Relaxed structures from a DFT study of the As vacancy at the Ga core of the Frank partial of vacancy type in GaAs (F-43m)

They can include metastable forms and reference structures, such as a clean host or a free molecule. Learned potentials proposed many of the starting structures, and made any amorphous part.

The defect in the dipole's cell (As307Ga308, charge -1), relaxed in r2SCAN:
615
Lattice="21.3215 -21.2769 -1.8854 20.0624 21.2769 1.9412 0 0 16.0337" pbc="T T T"
Ga 26.278 -11.047 0.032
As 26.273 -8.588 0.04
Ga 28.506 -7.59 0.007
As 33.053 -7.437 0.026
Ga 7.863 -6.642 0.045
Ga 35.264 -6.257 0.049
As 7.915 -4.171 0.033
Ga 30.508 -3.716 -0.002
As 35.269 -3.735 0.049
Ga 10.279 -3.616 -0.031
Ga 3.349 -2.959 0.031
As 24.301 -2.093 0.027
As 3.492 -0.473 0.043
As 37.694 -0.361 0.048
As 19.093 -18.35 0.091
Ga 21.479 -17.587 0.094
As 21.572 -15.124 0.073
Ga 23.929 -14.344 0.061
Ga 16.931 -14.11 0.078
As 23.958 -11.881 0.052
As 16.993 -11.641 0.072
Ga 19.338 -10.951 0.068
Ga 12.425 -10.405 0.078
As 19.377 -8.498 0.065
As 12.445 -7.948 0.09
Ga 21.7 -7.749 0.062
Ga 14.814 -7.389 0.059
As 21.722 -5.301 0.06
As 28.506 -5.15 0.062
As 14.853 -4.957 0.061
Ga 24.019 -4.508 0.079
Ga 17.201 -4.326 0.065
Ga 37.626 -2.857 0.055
As 17.276 -1.909 0.083
Ga 19.603 -1.181 0.057
Ga 12.71 -0.595 0.095
Ga 14.96 2.115 0.216
As 12.603 1.737 0.871
Ga 9.466 7.579 1.784
As 7.355 6.186 1.938
As 14.091 7.655 1.923
As 9.525 10.04 1.871
As 16.305 11.022 1.95
Ga 11.677 11.352 1.91
Ga 27.453 -14.29 2.035
As 27.469 -11.788 2.041
Ga 29.677 -10.604 2.005
As 29.75 -8.135 2.022
Ga 31.876 -6.726 2.022
As 31.839 -4.219 2.011
As 4.502 -3.836 2.034
Ga 6.892 -3.168 2.035
Ga 34.03 -2.933 2.04
As 20.744 -2.018 2.043
Ga 23.076 -1.261 2.009
As 7.171 -0.653 2.024
As 34.039 -0.313 2.037
Ga 4.808 0.315 2.022
Ga 31.811 0.955 1.999
As 23.005 1.167 2.039
Ga 25.322 1.919 2.008
As 4.963 2.817 2.011
As 32.134 3.448 2.014
Ga 7.371 3.608 2.018
Ga 34.516 4.012 2.022
As 25.306 4.336 2.017
As 18.54 4.518 2.042
Ga 27.645 4.923 2.022
Ga 20.831 5.294 2.022
As 34.638 6.506 2.013
As 27.719 7.359 2.008
As 20.845 7.735 1.992
Ga 30.098 7.857 2.007
Ga 23.16 8.474 1.994
Ga 16.338 8.58 1.963
As 30.12 10.318 2
As 23.185 10.919 1.982
Ga 25.524 11.602 1.99
Ga 18.611 11.861 1.965
As 25.559 14.051 1.979
As 18.633 14.317 1.955
Ga 20.973 15.1 1.967
As 21.041 17.56 1.959
As 22.67 -18.412 2.103
Ga 17.92 -17.501 2.094
As 25.111 -15.151 2.068
As 18.05 -15.02 2.081
Ga 20.41 -14.284 2.079
As 20.47 -11.82 2.07
As 13.539 -11.342 2.071
Ga 22.805 -11.05 2.06
Ga 15.891 -10.72 2.075
As 22.834 -8.593 2.06
As 15.919 -8.268 2.075
Ga 25.142 -7.769 2.054
As 8.957 -7.568 2.056
Ga 18.266 -7.623 2.07
Ga 11.306 -6.964 2.064
As 25.154 -5.323 2.063
As 18.298 -5.186 2.072
As 11.326 -4.479 2.07
Ga 20.613 -4.451 2.062
Ga 27.397 -4.351 2.102
Ga 13.736 -4.114 2.066
As 13.719 -1.719 2.072
Ga 16.1 -1.078 2.073
Ga 38.936 0.446 2.05
As 16.262 1.315 2.091
Ga 18.532 2.088 2.057
Ga 13.994 5.261 2.127
As 27.699 -1.934 2.209
As 11.567 4.749 2.536
As 12.749 1.5 3.387
As 10.844 6.889 3.659
Ga 12.894 8.283 3.903
As 12.886 10.715 3.918
As 15.141 14.248 3.94
As 17.498 17.594 3.946
As 19.96 20.872 3.949
Ga 26.27 -11.043 4.048
As 12.444 -7.939 4.045
Ga 28.516 -7.582 4.036
As 33.059 -7.455 4.02
As 35.273 -3.739 4.038
Ga 3.348 -2.962 4.03
Ga 29.498 -1.714 3.994
Ga 19.581 -1.171 4.035
As 3.496 -0.478 4.002
Ga 1.153 0.391 3.997
As 30.52 0.474 4.041
Ga 35.336 0.502 4.033
Ga 21.871 2.007 4.042
Ga 15.048 2.11 4.028
As 8.553 2.614 4.046
As 35.601 3.036 4.031
Ga 3.74 3.648 3.997
As 28.726 4.103 4.045
As 21.918 4.443 4.033
Ga 31.113 4.459 4.034
Ga 24.225 5.182 4.032
Ga 17.435 5.34 4.046
As 31.201 6.924 4.017
Ga 33.563 7.471 4.02
As 24.27 7.616 3.998
As 17.438 7.774 3.988
Ga 26.609 8.273 3.989
Ga 19.736 8.578 3.998
As 26.638 10.708 3.988
As 19.745 11.028 3.977
Ga 29.013 11.246 4.001
Ga 15.127 11.771 3.951
Ga 22.072 11.791 3.984
As 22.116 14.249 3.974
Ga 24.469 14.967 3.984
Ga 17.46 15.125 3.956
Ga 19.865 18.394 3.957
As 19.093 -18.351 4.103
Ga 21.48 -17.59 4.108
As 21.571 -15.126 4.086
Ga 23.927 -14.347 4.076
Ga 16.93 -14.115 4.083
As 23.955 -11.883 4.065
As 16.991 -11.648 4.076
Ga 19.336 -10.956 4.074
Ga 12.43 -10.396 4.061
As 26.283 -8.587 4.052
As 19.372 -8.506 4.072
Ga 21.694 -7.759 4.065
Ga 14.809 -7.372 4.085
Ga 7.856 -6.638 4.06
Ga 35.265 -6.262 4.053
As 21.707 -5.317 4.065
As 28.537 -5.194 4.058
As 14.839 -4.934 4.094
Ga 24.007 -4.547 4.063
Ga 17.19 -4.326 4.076
As 7.9 -4.164 4.064
Ga 30.581 -3.837 4.077
Ga 37.628 -2.857 4.058
As 24.073 -2.115 4.072
As 17.262 -1.907 4.057
Ga 26.324 -1.236 4.115
Ga 12.72 -0.787 4.135
As 37.695 -0.36 4.052
Ga 8.249 0.111 4.149
As 26.383 1.146 4.056
As 19.569 1.259 4.087
As 15.17 4.504 4.089
Ga 10.269 -3.641 4.177
Ga 11.029 3.094 4.252
As 10.359 -1.222 4.816
Ga 28.606 1.806 4.801
Ga 9.55 7.338 5.782
As 9.59 9.888 5.824
As 7.343 6.147 5.901
As 13.987 7.529 5.941
Ga 11.678 11.327 5.914
Ga 27.487 -14.314 6.049
As 27.485 -11.81 6.038
Ga 29.714 -10.67 5.959
As 29.782 -8.202 6.004
Ga 31.905 -6.791 6.039
Ga 27.422 -4.376 6.048
As 31.928 -4.301 6.047
As 4.466 -3.851 6.043
As 27.735 -1.951 6.048
As 34.115 -0.35 6.05
Ga 4.662 0.335 6.031
Ga 31.911 0.849 6.041
Ga 25.218 1.927 6.04
As 4.946 2.818 6
As 32.14 3.396 6.031
Ga 7.371 3.599 6.018
Ga 34.509 4.008 6.035
As 25.334 4.352 6.029
Ga 27.669 5.051 6.026
Ga 20.816 5.281 6.043
As 34.637 6.5 6.027
As 27.706 7.452 6.013
As 20.857 7.726 5.999
Ga 30.101 7.873 6.016
Ga 16.247 8.514 5.982
Ga 23.17 8.471 6.004
As 30.127 10.33 6.008
As 23.186 10.915 5.99
As 16.276 10.977 5.964
Ga 25.529 11.583 5.997
Ga 18.587 11.838 5.976
As 25.558 14.038 5.991
As 18.62 14.302 5.965
Ga 20.963 15.091 5.974
As 21.037 17.555 5.964
As 22.681 -18.411 6.115
Ga 17.917 -17.5 6.104
As 25.129 -15.153 6.076
As 18.047 -15.018 6.091
Ga 20.407 -14.283 6.087
As 20.468 -11.819 6.078
As 13.528 -11.323 6.079
Ga 22.803 -11.047 6.068
Ga 15.887 -10.736 6.08
As 22.836 -8.59 6.066
As 15.916 -8.291 6.077
Ga 25.145 -7.763 6.053
As 8.97 -7.575 6.062
Ga 18.259 -7.632 6.076
Ga 11.355 -7.092 6.078
As 25.16 -5.317 6.056
As 18.285 -5.198 6.078
As 11.411 -4.663 6.084
Ga 20.598 -4.465 6.067
Ga 13.748 -4.011 6.101
Ga 6.834 -3.169 6.065
Ga 34.08 -2.962 6.055
As 20.635 -2.031 6.069
As 13.872 -1.568 6.143
Ga 22.932 -1.26 6.056
Ga 16.227 -1.035 6.089
As 6.924 -0.638 6.085
Ga 38.944 0.444 6.06
As 22.941 1.167 6.052
As 16.065 1.367 6.135
Ga 18.4 2.1 6.081
As 18.513 4.528 6.071
Ga 13.897 5.079 6.076
As 12.105 3.437 6.389
As 10.389 -1.186 7.343
Ga 28.606 1.808 7.274
As 10.694 6.878 7.844
Ga 12.823 8.217 7.936
As 12.857 10.681 7.936
Ga 26.282 -11.044 8.045
As 26.293 -8.589 8.047
Ga 28.54 -7.614 8.017
As 28.551 -5.216 8.023
Ga 24.003 -4.545 8.047
As 7.915 -4.171 8.049
Ga 30.583 -3.84 8.018
Ga 10.28 -3.616 7.986
Ga 3.347 -2.959 8.048
As 24.071 -2.113 8.039
Ga 26.32 -1.232 7.976
Ga 8.335 0.207 7.964
Ga 1.151 0.393 8.036
As 30.519 0.475 8.039
As 26.383 1.149 8.025
As 8.582 2.824 8.046
As 35.601 3.034 8.041
Ga 3.76 3.648 8.006
As 28.725 4.109 8.012
As 21.925 4.442 8.046
Ga 31.114 4.46 8.023
Ga 24.23 5.183 8.026
As 31.201 6.925 8.02
Ga 33.559 7.484 8.026
As 24.268 7.616 8.018
As 17.445 7.775 7.983
Ga 26.607 8.27 8.033
Ga 19.742 8.576 7.993
As 26.635 10.705 8.012
As 19.745 11.025 7.982
Ga 29.007 11.244 8.011
Ga 15.101 11.759 7.958
Ga 22.07 11.786 7.991
As 15.128 14.244 7.953
As 22.106 14.242 7.981
Ga 24.455 14.956 7.988
Ga 17.451 15.124 7.965
As 17.493 17.596 7.957
Ga 19.867 18.396 7.966
As 19.983 20.875 7.957
As 19.093 -18.35 8.11
Ga 21.479 -17.586 8.112
As 21.573 -15.123 8.09
Ga 23.93 -14.343 8.077
Ga 16.93 -14.112 8.095
As 23.962 -11.88 8.067
As 16.99 -11.645 8.088
Ga 19.335 -10.955 8.082
Ga 12.424 -10.407 8.095
As 19.371 -8.506 8.079
As 12.442 -7.95 8.107
Ga 21.692 -7.758 8.066
Ga 14.81 -7.391 8.077
As 33.053 -7.442 8.074
Ga 7.863 -6.641 8.061
Ga 35.263 -6.261 8.075
As 21.704 -5.316 8.068
As 14.848 -4.959 8.08
Ga 17.194 -4.328 8.086
As 35.272 -3.738 8.08
Ga 37.628 -2.858 8.078
As 17.263 -1.91 8.117
Ga 29.5 -1.716 8.086
Ga 19.583 -1.177 8.108
Ga 12.716 -0.597 8.113
As 3.491 -0.474 8.06
As 37.697 -0.361 8.069
Ga 35.337 0.5 8.066
As 19.575 1.253 8.06
Ga 21.875 2.005 8.064
As 15.113 4.52 8.118
Ga 17.392 5.343 8.081
Ga 14.963 2.115 8.236
Ga 10.724 4.37 8.159
As 12.606 1.736 8.887
Ga 9.465 7.578 9.811
As 27.703 -1.937 9.871
As 14.086 7.661 9.94
As 9.524 10.038 9.904
Ga 11.677 11.349 9.943
Ga 29.675 -10.604 10.044
Ga 25.142 -7.77 10.045
As 25.154 -5.323 10.04
Ga 27.397 -4.353 9.972
As 4.502 -3.836 10.05
As 7.171 -0.653 10.04
Ga 4.808 0.315 10.038
As 4.963 2.817 10.028
As 32.134 3.448 10.047
Ga 7.371 3.607 10.035
Ga 34.516 4.012 10.044
As 25.306 4.338 10.045
Ga 27.645 4.923 10.036
Ga 20.831 5.294 10.048
As 7.354 6.184 9.957
As 34.637 6.504 10.031
As 27.719 7.359 10.02
As 20.845 7.736 10.012
Ga 30.098 7.857 10.026
Ga 23.16 8.474 10.017
Ga 16.335 8.582 9.98
As 30.119 10.317 10.017
As 23.185 10.92 10.001
As 16.3 11.024 9.967
Ga 25.524 11.602 10.006
Ga 18.608 11.862 9.981
As 25.56 14.051 9.995
As 18.629 14.318 9.972
Ga 20.97 15.1 9.983
As 21.038 17.56 9.976
As 22.671 -18.412 10.12
Ga 17.919 -17.501 10.112
As 25.11 -15.151 10.084
As 18.05 -15.02 10.098
Ga 20.41 -14.284 10.095
Ga 27.452 -14.29 10.053
As 20.47 -11.82 10.085
As 27.468 -11.788 10.058
As 13.541 -11.339 10.089
Ga 22.805 -11.05 10.072
Ga 15.892 -10.718 10.091
As 22.834 -8.593 10.066
As 15.92 -8.267 10.092
As 29.749 -8.134 10.059
As 8.957 -7.567 10.073
Ga 18.267 -7.622 10.084
Ga 11.307 -6.963 10.082
Ga 31.875 -6.726 10.078
As 18.299 -5.185 10.089
As 11.326 -4.478 10.088
Ga 20.613 -4.45 10.076
As 31.838 -4.219 10.088
Ga 13.736 -4.114 10.086
Ga 6.892 -3.167 10.051
Ga 34.03 -2.933 10.074
As 20.745 -2.018 10.099
As 13.72 -1.719 10.097
Ga 23.077 -1.26 10.105
Ga 16.101 -1.078 10.108
As 34.04 -0.313 10.062
Ga 38.936 0.446 10.071
Ga 31.812 0.955 10.079
As 23.005 1.168 10.068
As 16.263 1.315 10.113
Ga 25.321 1.922 10.072
Ga 18.533 2.088 10.086
As 18.541 4.519 10.064
Ga 13.993 5.265 10.143
As 11.567 4.75 10.553
As 12.748 1.499 11.403
As 10.845 6.888 11.682
Ga 12.894 8.283 11.926
As 12.885 10.715 11.948
Ga 28.482 -7.555 12.048
As 28.493 -5.125 12.022
Ga 24.024 -4.509 12.031
Ga 3.349 -2.962 12.046
As 3.497 -0.478 12.018
Ga 1.154 0.391 12.014
Ga 15.046 2.112 12.046
Ga 3.74 3.648 12.014
As 31.205 6.932 12.036
Ga 33.566 7.476 12.038
As 24.272 7.611 12.02
As 17.437 7.777 12.004
Ga 26.609 8.273 12.005
Ga 19.735 8.581 12.016
As 26.638 10.708 12.004
As 19.745 11.03 11.993
Ga 29.013 11.248 12.018
Ga 15.127 11.772 11.972
Ga 22.072 11.793 12.001
As 15.141 14.248 11.965
As 22.116 14.25 11.99
Ga 24.469 14.967 12.001
Ga 17.459 15.125 11.976
As 17.498 17.594 11.969
Ga 19.864 18.394 11.976
As 19.959 20.872 11.967
As 19.094 -18.351 12.12
Ga 21.481 -17.59 12.124
As 21.57 -15.126 12.103
Ga 23.926 -14.348 12.092
Ga 16.929 -14.115 12.1
As 23.95 -11.883 12.08
As 16.993 -11.646 12.092
Ga 19.339 -10.952 12.088
Ga 26.265 -11.046 12.061
Ga 12.432 -10.392 12.078
As 26.265 -8.585 12.059
As 19.379 -8.499 12.085
As 12.447 -7.936 12.063
Ga 21.703 -7.75 12.07
As 33.057 -7.45 12.068
Ga 14.813 -7.369 12.103
Ga 7.856 -6.638 12.077
Ga 35.265 -6.259 12.079
As 21.725 -5.302 12.073
As 14.845 -4.932 12.113
Ga 17.198 -4.323 12.097
As 7.9 -4.164 12.081
Ga 30.508 -3.708 12.097
As 35.269 -3.736 12.07
Ga 37.625 -2.856 12.082
As 24.304 -2.094 12.084
As 17.278 -1.905 12.091
Ga 19.603 -1.175 12.087
As 37.693 -0.36 12.073
As 30.458 0.414 12.064
Ga 35.332 0.501 12.058
As 26.414 1.089 12.074
As 19.576 1.257 12.112
Ga 21.881 2.002 12.074
As 8.552 2.613 12.063
As 35.601 3.035 12.051
As 28.732 4.127 12.058
As 21.922 4.441 12.057
As 15.169 4.506 12.104
Ga 31.117 4.469 12.06
Ga 24.232 5.176 12.063
Ga 17.434 5.343 12.064
Ga 10.269 -3.641 12.194
Ga 29.159 -1.698 12.225
Ga 26.693 -1.313 12.194
Ga 12.714 -0.786 12.154
Ga 8.246 0.111 12.165
Ga 11.027 3.093 12.266
As 10.355 -1.222 12.833
Ga 28.61 1.838 12.811
Ga 9.55 7.338 13.807
As 7.342 6.149 13.919
As 9.589 9.891 13.856
Ga 11.677 11.33 13.947
Ga 29.701 -10.643 13.976
As 29.751 -8.156 14.023
Ga 4.662 0.336 14.048
As 4.947 2.819 14.017
As 32.129 3.382 14.048
Ga 7.371 3.6 14.035
As 25.35 4.319 14.046
Ga 27.671 5.06 14.043
As 34.635 6.497 14.044
As 13.991 7.525 13.958
As 27.706 7.459 14.03
As 20.858 7.727 14.015
Ga 30.102 7.88 14.033
Ga 16.249 8.513 13.999
Ga 23.171 8.472 14.021
As 30.128 10.335 14.025
As 23.186 10.917 14.007
As 16.28 10.976 13.981
Ga 25.53 11.582 14.014
Ga 18.589 11.839 13.993
As 25.559 14.037 14.008
As 18.623 14.302 13.982
Ga 20.965 15.092 13.99
As 21.039 17.555 13.981
As 22.683 -18.41 14.132
Ga 17.915 -17.501 14.119
As 25.128 -15.151 14.093
As 18.044 -15.02 14.108
Ga 20.402 -14.289 14.104
Ga 27.486 -14.31 14.066
As 20.459 -11.825 14.095
As 27.48 -11.801 14.054
As 13.533 -11.317 14.095
Ga 22.792 -11.063 14.085
Ga 15.893 -10.73 14.097
As 22.805 -8.608 14.082
As 15.926 -8.284 14.094
Ga 25.112 -7.822 14.07
As 8.97 -7.574 14.079
Ga 18.271 -7.624 14.093
Ga 11.356 -7.091 14.095
Ga 31.872 -6.737 14.057
As 25.046 -5.366 14.073
As 18.307 -5.189 14.095
As 11.412 -4.663 14.101
Ga 27.337 -4.699 14.065
Ga 20.624 -4.453 14.083
As 31.862 -4.23 14.064
Ga 13.748 -4.01 14.118
As 4.467 -3.851 14.059
Ga 6.834 -3.169 14.082
Ga 34.056 -2.941 14.073
As 20.747 -2.024 14.086
Ga 23.096 -1.285 14.073
Ga 16.221 -1.035 14.105
As 6.922 -0.638 14.101
As 34.09 -0.338 14.067
Ga 38.944 0.444 14.077
Ga 31.849 0.825 14.057
As 22.969 1.147 14.068
Ga 25.254 1.881 14.056
Ga 18.4 2.103 14.097
Ga 34.498 4.002 14.052
As 18.512 4.53 14.087
Ga 13.897 5.076 14.092
Ga 20.816 5.283 14.059
As 13.867 -1.566 14.16
As 16.064 1.368 14.151
As 12.105 3.434 14.402
Ga 28.609 1.839 15.294
As 10.386 -1.186 15.36
Ga 29.16 -1.704 15.896
Ga 26.69 -1.317 15.923
As 10.7 6.868 15.86
Ga 8.333 0.207 15.981
As 30.455 0.414 16.047
As 26.415 1.088 16.037
Ga 3.761 3.649 16.023
As 28.731 4.132 16.032
Ga 31.118 4.471 16.032
Ga 24.237 5.175 16.03
As 31.205 6.934 16.035
Ga 33.562 7.491 16.041
As 24.27 7.61 16.03
As 17.447 7.775 15.999
Ga 12.827 8.208 15.954
Ga 19.742 8.577 16.009
As 12.867 10.67 15.953
As 26.635 10.705 16.031
As 19.747 11.026 15.998
Ga 29.007 11.245 16.028
Ga 15.107 11.758 15.975
Ga 22.072 11.788 16.007
As 15.136 14.242 15.97
As 22.108 14.243 15.998
Ga 24.457 14.956 16.005
Ga 17.457 15.124 15.982
As 17.498 17.595 15.974
Ga 19.87 18.397 15.983
As 19.985 20.876 15.974
Ga 1.152 0.393 16.053
Ga 35.332 0.499 16.076
As 19.582 1.252 16.068
Ga 21.884 2 16.066
As 8.582 2.822 16.063
As 35.6 3.032 16.055
As 21.93 4.438 16.055
As 15.112 4.519 16.134
Ga 17.39 5.344 16.096
Ga 26.607 8.27 16.051
Ga 10.727 4.361 16.176
